crystal & space group & theory & result \\
\hline
Na2Sn(OH)6 & R-3 & r²SCAN+SOC & energy separation of the spin-split valence bands 0.00 meV; coefficient α of the SOC-induced valence-band spin splitting 0.00 eV Å; spin-orbit-induced spin splitting in the conduction band 0.00 meV; linear spin-splitting coefficient of the conduction band 0.00 eV Å \\
Ca$_2$SO$_6$H$_2$ & C2/c & r²SCAN+SOC & energy separation of the spin-split valence bands 0.00 meV; coefficient α of the SOC-induced valence-band spin splitting 0.00 eV Å; spin-orbit-induced spin splitting in the conduction band 0.00 meV; linear spin-splitting coefficient of the conduction band 0.00 eV Å \\
Ca$_5$As$_3$F & I4/mcm & r²SCAN+SOC & energy separation of the spin-split valence bands 0.00 meV; coefficient α of the SOC-induced valence-band spin splitting 0.00 eV Å; spin-orbit-induced spin splitting in the conduction band 0.00 meV; linear spin-splitting coefficient of the conduction band 0.00 eV Å \\
GaKBr$_4$ & R3c & r²SCAN+SOC & energy separation of the spin-split valence bands 0.00 meV; spin-orbit-induced spin splitting in the conduction band 0.00 meV \\
SnIrV & F$\bar{4}$3m & r²SCAN+SOC & energy separation of the spin-split valence bands 0.00 meV; coefficient α of the SOC-induced valence-band spin splitting 0.07 eV Å; spin-orbit-induced spin splitting in the conduction band 0.00 meV \\
PbAs$_2$Se$_4$ & R$\bar{3}$m & r²SCAN+SOC & energy separation of the spin-split valence bands 0.00 meV; coefficient α of the SOC-induced valence-band spin splitting 0.00 eV Å; spin-orbit-induced spin splitting in the conduction band 0.00 meV; linear spin-splitting coefficient of the conduction band 0.00 eV Å \\
PtSe$_2$Br$_6$ & P$\bar{1}$ & r²SCAN+SOC & energy separation of the spin-split valence bands 0.00 meV; coefficient α of the SOC-induced valence-band spin splitting 0.00 eV Å; spin-orbit-induced spin splitting in the conduction band 0.00 meV; linear spin-splitting coefficient of the conduction band 0.00 eV Å \\
RbMg2In2Cl7 & C2/m & r²SCAN+SOC & energy separation of the spin-split valence bands 0.00 meV; coefficient α of the SOC-induced valence-band spin splitting 0.00 eV Å; spin-orbit-induced spin splitting in the conduction band 0.00 meV; linear spin-splitting coefficient of the conduction band 0.00 eV Å \\
HgPF$_6$I & P1 & r²SCAN+SOC & energy separation of the spin-split valence bands 22 meV; coefficient α of the SOC-induced valence-band spin splitting 0.17 eV Å; spin-orbit-induced spin splitting in the conduction band 47 meV; linear spin-splitting coefficient of the conduction band 0.85 eV Å \\
Ag$_3$SbTe$_3$ & R$\bar{3}$ & r²SCAN+SOC & energy separation of the spin-split valence bands 0.00 meV; coefficient α of the SOC-induced valence-band spin splitting 0.00 eV Å; spin-orbit-induced spin splitting in the conduction band 0.00 meV; linear spin-splitting coefficient of the conduction band 0.00 eV Å \\
SnCaRb$_2$O$_4$ & I$\bar{4}$ & r²SCAN+SOC & energy separation of the spin-split valence bands 0.00 meV; spin-orbit-induced spin splitting in the conduction band 0.00 meV \\
Cs$_3$PO$_3$F$_2$ & Fmm2 & r²SCAN+SOC & energy separation of the spin-split valence bands 0.00 meV; spin-orbit-induced spin splitting in the conduction band 0.00 meV \\
Cu6TeSe2 & C2/c & r²SCAN+SOC & energy separation of the spin-split valence bands 0.00 meV; coefficient α of the SOC-induced valence-band spin splitting 0.00 eV Å; spin-orbit-induced spin splitting in the conduction band 0.00 meV; linear spin-splitting coefficient of the conduction band 0.00 eV Å \\
AgZnScF6 & P-31c & r²SCAN+SOC & energy separation of the spin-split valence bands 0.00 meV; coefficient α of the SOC-induced valence-band spin splitting 0.00 eV Å; spin-orbit-induced spin splitting in the conduction band 0.00 meV; linear spin-splitting coefficient of the conduction band 0.00 eV Å \\
C$_{10}$H$_{12}$MoO$_2$S$_4$ & P$\bar{1}$ & r²SCAN+SOC & energy separation of the spin-split valence bands 0.00 meV; coefficient α of the SOC-induced valence-band spin splitting 0.00 eV Å; spin-orbit-induced spin splitting in the conduction band 0.00 meV; linear spin-splitting coefficient of the conduction band 0.00 eV Å \\
VAlO$_4$ & P$\bar{1}$ & r²SCAN+SOC & energy separation of the spin-split valence bands 0.00 meV; coefficient α of the SOC-induced valence-band spin splitting 0.00 eV Å; spin-orbit-induced spin splitting in the conduction band 0.00 meV; linear spin-splitting coefficient of the conduction band 0.00 eV Å \\
CaSb$_3$O$_{13}$P$_3$ & P2$_1$/m & r²SCAN+SOC & energy separation of the spin-split valence bands 0.00 meV; coefficient α of the SOC-induced valence-band spin splitting 0.00 eV Å; spin-orbit-induced spin splitting in the conduction band 0.00 meV; linear spin-splitting coefficient of the conduction band 0.00 eV Å \\
KCs$_2$At$_3$ & P$\bar{3}$m1 & r²SCAN+SOC & energy separation of the spin-split valence bands 0.00 meV; coefficient α of the SOC-induced valence-band spin splitting 0.00 eV Å; spin-orbit-induced spin splitting in the conduction band 0.00 meV; linear spin-splitting coefficient of the conduction band 0.00 eV Å \\
Sn$_2$LiNa$_3$O$_6$ & C2/m & r²SCAN+SOC & energy separation of the spin-split valence bands 0.00 meV; coefficient α of the SOC-induced valence-band spin splitting 0.00 eV Å; spin-orbit-induced spin splitting in the conduction band 0.00 meV; linear spin-splitting coefficient of the conduction band 0.00 eV Å \\
NaP$_4$N$_7$ & C2/c & r²SCAN+SOC & energy separation of the spin-split valence bands 0.00 meV; coefficient α of the SOC-induced valence-band spin splitting 0.00 eV Å; spin-orbit-induced spin splitting in the conduction band 0.00 meV; linear spin-splitting coefficient of the conduction band 0.00 eV Å \\
InHgSBr & P3m1 & r²SCAN+SOC & energy separation of the spin-split valence bands 0.00 meV; coefficient α of the SOC-induced valence-band spin splitting 0.05 eV Å; spin-orbit-induced spin splitting in the conduction band 0.00 meV; linear spin-splitting coefficient of the conduction band 0.06 eV Å \\
LaBa$_2$KS$_4$ & P2/m & r²SCAN+SOC & energy separation of the spin-split valence bands 0.00 meV; coefficient α of the SOC-induced valence-band spin splitting 0.00 eV Å; spin-orbit-induced spin splitting in the conduction band 0.00 meV; linear spin-splitting coefficient of the conduction band 0.00 eV Å \\
KAlC$_2$O$_6$ & R$\bar{3}$ & r²SCAN+SOC & energy separation of the spin-split valence bands 0.00 meV; coefficient α of the SOC-induced valence-band spin splitting 0.00 eV Å; spin-orbit-induced spin splitting in the conduction band 0.00 meV; linear spin-splitting coefficient of the conduction band 0.00 eV Å \\
CaAg2HgCl6 & R3 & r²SCAN+SOC & energy separation of the spin-split valence bands 0.00 meV; coefficient α of the SOC-induced valence-band spin splitting 0.07 eV Å; spin-orbit-induced spin splitting in the conduction band 0.00 meV \\
LiSeH·H$_2$O & C2/m & r²SCAN+SOC & energy separation of the spin-split valence bands 0.00 meV; coefficient α of the SOC-induced valence-band spin splitting 0.00 eV Å; spin-orbit-induced spin splitting in the conduction band 0.00 meV; linear spin-splitting coefficient of the conduction band 0.00 eV Å \\
AlBr2Cl & Amm2 & r²SCAN+SOC & energy separation of the spin-split valence bands 3 meV; spin-orbit-induced spin splitting in the conduction band 0.00 meV \\
C$_{15}$H$_{14}$F$_3$N$_3$O$_3$ & P$\bar{1}$ & r²SCAN+SOC & energy separation of the spin-split valence bands 0.00 meV; coefficient α of the SOC-induced valence-band spin splitting 0.00 eV Å; spin-orbit-induced spin splitting in the conduction band 0.00 meV; linear spin-splitting coefficient of the conduction band 0.00 eV Å \\
PtRa$_2$H$_6$ & Cmce & r²SCAN+SOC & energy separation of the spin-split valence bands 0.00 meV; coefficient α of the SOC-induced valence-band spin splitting 0.00 eV Å; spin-orbit-induced spin splitting in the conduction band 0.00 meV; linear spin-splitting coefficient of the conduction band 0.00 eV Å \\
BaLi$_2$GeTe$_3$S & Cm & r²SCAN+SOC & energy separation of the spin-split valence bands 14 meV; coefficient α of the SOC-induced valence-band spin splitting 0.19 eV Å; spin-orbit-induced spin splitting in the conduction band 5 meV; linear spin-splitting coefficient of the conduction band 0.19 eV Å \\
Na2Sr2MoO6 & C2/m & r²SCAN+SOC & energy separation of the spin-split valence bands 0.00 meV; coefficient α of the SOC-induced valence-band spin splitting 0.00 eV Å; spin-orbit-induced spin splitting in the conduction band 0.00 meV; linear spin-splitting coefficient of the conduction band 0.00 eV Å \\
TlRbB$_2$Br$_8$ & R$\bar{3}$ & r²SCAN+SOC & energy separation of the spin-split valence bands 0.00 meV; coefficient α of the SOC-induced valence-band spin splitting 0.00 eV Å; spin-orbit-induced spin splitting in the conduction band 0.00 meV; linear spin-splitting coefficient of the conduction band 0.00 eV Å \\
CdK$_3$B$_5$O$_{10}$ & P2$_1$/c & r²SCAN+SOC & energy separation of the spin-split valence bands 0.00 meV; coefficient α of the SOC-induced valence-band spin splitting 0.00 eV Å; spin-orbit-induced spin splitting in the conduction band 0.00 meV; linear spin-splitting coefficient of the conduction band 0.00 eV Å \\